Ir(111) (clean surface), Ge atom (in GeH; bonded to H, and to 3 Ir of the surface) of reacted GeH4 (split into GeH (on Ir) and 3 × H (on Ir)), θ = 0.98 nm⁻²; r²SCAN ΔSCF on r²SCAN+rVV10 geometries (remark: not checked against measurements; a 3p hole stands in for the 3d one; other products may be lower); work-function-corrected Ge 3d5/2 binding energy shift vs. Ge with 4 bonded H neighbours in GeH4 vapour (Φ of the adsorbate-free surface added): -1.98 eV; initial-state Ge 3d5/2 CLS vs Ge bonded to 4 H in GeH4(g), after adding Φ of the adsorbate-free surface: 1.73 eV; core-hole relaxation component of the germanium 3d5/2 binding energy shift relative to Ge bonded to 4 H in an isolated GeH4 molecule, vacuum-aligned by adding the work function of the adsorbate-free slab: -3.71 eV
bare, unpassivated NiSi(010) (space group No. 62, Pnma setting, b shortest), Ge atom (in Cl2Ge; bonded to 2 Cl, and to Ni of the surface) of reacted GeCl4 (split into Cl3Ge (on Ni and Si) and Cl (on Si)), θ = 0.89 nm⁻²; RPBE ΔSCF on r²SCAN+rVV10 geometries (remark: not checked against measurements; the thin slab distorts; the surface is metastable, as it has a lower form; a 3p hole stands in for the 3d one; other products may be lower); work-function-corrected Ge 3d5/2 binding energy shift vs. Ge with 4 bonded Cl neighbours in GeCl4 vapour (Φ of the adsorbate-free surface added): -4.22 eV
bare Ru(0001), Ge atom (in ClGe; bonded to Cl, and to 3 Ru of the surface) of reacted GeCl4 (split into ClGe (on Ru) and 3 × Cl (on Ru)), coverage 0.99 per nm²; PBEsol ΔSCF on r²SCAN+rVV10 geometries (remark: not checked against measurements; a 3p hole stands in for the 3d one; other products may be lower); work-function-corrected Ge 3d5/2 binding energy shift vs. Ge with 4 bonded Cl neighbours in GeCl4 vapour (Φ of the adsorbate-free surface added): -5.04 eV
(101) surface of α-cristobalite SiO2 with a single-silanol density of 4.9 nm⁻², Ge atom (in Cl3GeH2HfO3; bonded to 3 O, and to O of the surface) of the adsorbed product of the step Ge-O-H* + HfCl4 → Ge-O-HfCl3* + HCl (earlier: GeCl4 binds at O-H and loses Cl as HCl, then H2O replaces the grafted group's Cl with OH, releasing HCl (three times)), θ = 0.61 nm⁻²; PBEsol ΔSCF on r²SCAN+rVV10 geometries (remark: not checked against measurements; a 3p hole stands in for the 3d one; the product may have lower forms); Ge 3d5/2 chemical shift referenced to the germanium atom bonded to 4 Cl in the free GeCl4 molecule: -1.57 eV
bare Ge(100) slab with p(2×2) dimer buckling, Ge atom (in GeH3; bonded to 3 H, and to Ge of the surface) of reacted GeH4 (split into GeH3 (on Ge) and H (on Ge)), θ = 0.78 nm⁻²; PBEsol ΔSCF on r²SCAN+rVV10 geometries (remark: not checked against measurements; a 3p hole stands in for the 3d one; other products may be lower); Ge 3d5/2 chemical shift referenced to the germanium atom bonded to 4 H in the free GeH4 molecule: -2.11 eV
Cu(111) (clean surface), Ge atom (in C3H9GeO3; bonded to 3 O, and to Cu of the surface) of reacted Ge(OMe)4 (split into C3H9GeO3 (on Cu) and CH3O (on Cu)), θ = 1.14 nm⁻²; RPBE ΔSCF on r²SCAN+rVV10 geometries (remark: not checked against measurements; a 3p hole stands in for the 3d one; other products may be lower); core-level Ge 3d5/2 binding-energy shift (relative to Ge bonded to 4 O in gaseous Ge(OMe)4, after adding the adsorbate-free surface's work function): -2.39 eV